{"compound": "BaAuIn", "space_group": "P-62m", "method": "DFT-r2SCAN", "minimum Au–In interatomic distance [Å]": 2.93, "minimum Ba–Au interatomic distance [Å]": 3.34}
{"compound": "Ca4AuIn intermetallic", "space_group": "No. 11", "method": "DFT-r2SCAN", "minimum Ca–Au interatomic distance [Å]": 2.94, "minimum Ca–In interatomic distance [Å]": 3.14}
{"compound": "TbHP4O12", "space_group": "No. 14", "method": "DFT-r2SCAN", "minimum H–O interatomic distance [Å]": 1.01, "minimum P–O interatomic distance [Å]": 1.48, "minimum Tb–O interatomic distance [Å]": 2.27}
{"compound": "Sc3Mn2PtGe3 (scandium manganese platinum germanide)", "space_group": "No. 38", "method": "DFT-r2SCAN", "minimum Mn–Ge interatomic distance [Å]": 2.55, "minimum Pt–Ge interatomic distance [Å]": 2.59, "minimum Sc–Ge interatomic distance [Å]": 2.82}
{"compound": "Rh2ZnIn intermetallic", "space_group": "No. 123", "method": "DFT-r2SCAN", "minimum Rh–In interatomic distance [Å]": 2.69, "minimum Rh–Zn interatomic distance [Å]": 2.69}
{"compound": "Li2LaAcF8 (lithium lanthanum actinium fluoride)", "space_group": "No. 82", "method": "DFT-r2SCAN", "minimum Li–F interatomic distance [Å]": 1.89, "minimum La–F interatomic distance [Å]": 2.40, "minimum Ac–F interatomic distance [Å]": 2.48}
{"compound": "CsCo2PuCl8", "space_group": "R32", "method": "r2SCAN+U+rVV10", "minimum Co–Cl interatomic distance [Å]": 2.20, "minimum Pu–Cl interatomic distance [Å]": 2.74, "minimum Cs–Cl interatomic distance [Å]": 3.66}
{"compound": "C11H10BrNO2", "space_group": "P21", "method": "r2SCAN+rVV10", "minimum C–H interatomic distance [Å]": 1.08, "minimum C–O interatomic distance [Å]": 1.21, "dNN(C–C) [Å]": 1.38, "minimum C–N interatomic distance [Å]": 1.39, "minimum C–Br interatomic distance [Å]": 1.98}
{"compound": "Cu2MnBr8", "space_group": "P-1", "method": "r2SCAN+U+rVV10", "minimum Cu–Br interatomic distance [Å]": 2.36, "dNN(Br–Br) [Å]": 2.43, "minimum Mn–Br interatomic distance [Å]": 2.63}
{"compound": "Fe2PtGa intermetallic", "space_group": "No. 216", "method": "DFT-r2SCAN", "dNN(Fe–Fe) [Å]": 2.58, "minimum Fe–Pt interatomic distance [Å]": 2.58, "minimum Pt–Ga interatomic distance [Å]": 2.58}
{"compound": "Ho5Rh3 intermetallic", "space_group": "No. 193", "method": "DFT-r2SCAN", "minimum Ho–Rh interatomic distance [Å]": 2.83}
{"compound": "Eu2OsH6 (europium osmium hydride)", "space_group": "No. 225", "method": "DFT-r2SCAN", "minimum Os–H interatomic distance [Å]": 1.73, "minimum Eu–H interatomic distance [Å]": 2.66}
{"compound": "CaAgP (calcium silver phosphide)", "space_group": "No. 11", "method": "DFT-r2SCAN", "minimum Ag–P interatomic distance [Å]": 2.66, "minimum Ca–P interatomic distance [Å]": 2.89}
{"compound": "C13H16N4PtS4", "space_group": "No. 2", "method": "r2SCAN+rVV10", "minimum H–C interatomic distance [Å]": 1.09, "minimum N–C interatomic distance [Å]": 1.16, "dNN(C–C) [Å]": 1.38, "minimum C–S interatomic distance [Å]": 1.69, "minimum Pt–S interatomic distance [Å]": 2.28}
{"compound": "Ca2CuSi2", "space_group": "C2/m", "method": "DFT-r2SCAN", "dNN(Si–Si) [Å]": 2.42, "minimum Cu–Si interatomic distance [Å]": 2.48, "minimum Ca–Si interatomic distance [Å]": 2.99}
{"compound": "La6RhAu3", "space_group": "P21/c", "method": "DFT-r2SCAN", "minimum La–Rh interatomic distance [Å]": 2.78, "minimum La–Au interatomic distance [Å]": 3.00}
{"compound": "CaRh6Si4 (calcium rhodium silicide)", "space_group": "No. 187", "method": "DFT-r2SCAN", "minimum Rh–Si interatomic distance [Å]": 2.42, "minimum Ca–Rh interatomic distance [Å]": 3.05}
{"compound": "K2Mn(OH)6", "space_group": "No. 148", "method": "r2SCAN+U", "minimum O–H interatomic distance [Å]": 0.97, "minimum Mn–O interatomic distance [Å]": 1.92, "minimum K–O interatomic distance [Å]": 2.73}
{"compound": "MgSc2MoO6", "space_group": "P1", "method": "r2SCAN+U", "minimum Mo–O interatomic distance [Å]": 1.98, "minimum Sc–O interatomic distance [Å]": 2.03, "minimum Mg–O interatomic distance [Å]": 2.04}
{"compound": "CaIrGaAl3 intermetallic", "space_group": "No. 51", "method": "DFT-r2SCAN", "minimum Ir–Al interatomic distance [Å]": 2.37, "minimum Ir–Ga interatomic distance [Å]": 2.71, "minimum Ca–Ir interatomic distance [Å]": 2.94}
{"compound": "CoPd4 intermetallic", "space_group": "No. 139", "method": "DFT-r2SCAN", "minimum Co–Pd interatomic distance [Å]": 2.61, "dNN(Pd–Pd) [Å]": 2.71}
{"compound": "Hf2MnAl3 intermetallic", "space_group": "No. 166", "method": "DFT-r2SCAN", "minimum Mn–Al interatomic distance [Å]": 2.61, "minimum Hf–Al interatomic distance [Å]": 3.03}
{"compound": "MnIrSe4 (manganese iridium selenide)", "space_group": "No. 10", "method": "r2SCAN+rVV10", "minimum Ir–Se interatomic distance [Å]": 2.48, "minimum Mn–Se interatomic distance [Å]": 2.48}
{"compound": "Li2In5 intermetallic", "space_group": "No. 127", "method": "DFT-r2SCAN", "minimum Li–In interatomic distance [Å]": 3.02, "dNN(In–In) [Å]": 3.03}